First-principles data

[r²SCAN+rVV10] CuSe3I in No. 166: m* of holes parallel to the (001) plane = 10 m0, hole effective mass along the c axis = 1.5 m0